DFT (r2SCAN) run on Mn2FeAl3 [P4/mmm], (102) face finished: E_surf = 1.74 J/m²
r2SCAN+rVV10 run on ScOI [Pmmn] finished: ρ_calc = 4.52 g/cm3, energy relative to the most stable decomposition products = 26 meV per atom, crystal binding energy relative to isolated atoms = 5.63 eV atom⁻¹
the study of doping limits (r2SCAN, against HSE06's band edges) run on Ca4ZrN4 [P-1] finished: n-type pinning energy below the CBM = -0.39 eV, p-type doping limit relative to the valence band maximum = 0.78 eV, doping limit (lesser of n-type and p-type) = -0.39 eV
r2SCAN+rVV10 run on RhSbSe [P2_13], (100) face finished: ionization potential = 5.06 eV
the study of a defect (r2SCAN, against HSE06's band edges) run on ordered HgGeAs0.5P1.5 [C2], bromine in an interstitial position finished: E_form (mid-gap Fermi level, growth conditions favoring the defect) = 3.03 eV, interstitial E_f at EF = Eg/2 (elemental chemical potential) = 1.72 eV
the study of doping limits (r2SCAN+rVV10, against HSE06's band edges) run on BaAgTeF [P4/nmm] finished: n-type pinning energy below the CBM = 1.409 eV
r2SCAN+rVV10 run on Pb31VSe32 [Pm-3m] finished: average volume per atom = 28.6 Å^3/atom
r2SCAN+U run on Ba5Gd8Co4O21 [I4/m] finished: ρ_calc = 7.51 g/cm3, energy relative to the most stable decomposition products = -9 meV per atom
r2SCAN+U run on galaxite (MnAl2O4) finished: largest local moment = 4.01 μB, μ0M = 0.00 T, energy change from FM to the most stable non-FM ordering = -28 meV per magnetic atom; vs lab value: ordered moment 3.3 μB (spinel, for Mn, neutron diffraction)
r2SCAN+U run on CoTcAs2O6 [C2/c] finished: E_f = -1.40 eV atom⁻¹
DFT (r2SCAN) run on La2Pd3Au4 [Fmmm] finished: average volume per atom = 20.0 Å^3/atom
DFT (r2SCAN) run on Ca4Ga2N [I4_1/amd], (103) face finished: E_surf = 0.81 J/m²
optB86b-vdW run on BS [P6_3/mmc] finished: net magnetization = 0.00 Bohr magnetons per atom
DFT (r2SCAN) run on W15MoRh48 [Fmm2] finished: shear modulus G = 146 GPa, Young's modulus E = 380 GPa
r2SCAN+D4 run on ZrTe5 [Cmcm], (010) face finished: E_surf = 0.11 J/m²
DFT (r2SCAN) run on Zr2RuAl3 [P6_3/mmc] finished: average volume per atom = 17.1 Å^3/atom
DFT (r2SCAN) run on La2Pd2In [P4/mbm] finished: shear modulus G = 27 GPa, Young's modulus E = 73 GPa
the study of adsorption in HSE06 (starting from r2SCAN's structures) run on Zr3S4 [Cmmm], (201) face finished: hybrid-DFT (HSE06) adsorption energy for *H = -0.08 eV, E_ads of OH (HSE06) = -1.312 eV, HSE06 adsorption energy difference E_ads(H) − E_ads(OH) = 1.23 eV
HSE06 with spin-orbit coupling where it matters, averaged at 300 K, over all directions run on Sn2P2Se6 [P21/c] finished: direction-averaged hole mass from HSE06 = 0.74 m_e
r2SCAN+rVV10 run on La4As3S [Cmmm] (remark: 100% if the elements aren't told apart) finished: fractional area of the dominant set of symmetry-equivalent faces on the Wulff polyhedron = 67 %
r2SCAN+rVV10 run on BaZnGeSe4 [Ama2], neutral selenium-site vacancy, Se-rich limit finished: defect formation enthalpy ΔHf = 1.79 eV
r2SCAN+rVV10 run on NbO(AsO4) [P4/n] finished: average volume per atom = 12.3 Å^3/atom
DFT (r2SCAN) run on HfTa2B2 [Immm] finished: average volume per atom = 14.6 Å^3/atom
the study of a defect (r2SCAN, against HSE06's band edges) run on Sr3W2O9 [C2/c], interstitial Cl finished: E_form (mid-gap Fermi level, growth conditions favoring the defect) = 4.01 eV, interstitial E_f at EF = Eg/2 (elemental chemical potential) = 2.32 eV
DFT (r2SCAN) run on ScCd5 [Cmmm] finished: net magnetization = 0.00 Bohr magnetons per atom
r2SCAN+rVV10 run on Hg2ZnSe2S [Cmc2_1] finished: calculated Eg = 0.25 eV
BEEF-vdW, on RPBE's structures run on CuZnZrTe3 [C2/m], (20-1) surface (remark: relaxed again to a c axis 11% longer than its try's) finished: BEEF-vdW hydrogen adsorption energy E_ads = 0.21 eV
DFT (r2SCAN) run on Pb2WO5 [C2/m] finished: net magnetization = 0.00 Bohr magnetons per atom
r2SCAN+rVV10 run on BiInTe [P2_1/m] finished: average volume per atom = 33.9 Å^3/atom
r2SCAN+rVV10 run on MgGa2SnN4 [I-42m] finished: average volume per atom = 12.5 Å^3/atom
DFT (r2SCAN) run on MnPt7Ge2 [I4/mmm] finished: bulk modulus B0 = 207 GPa
r2SCAN+rVV10 run on TlHoTe4 [P4/nbm] finished: average volume per atom = 32.6 Å^3/atom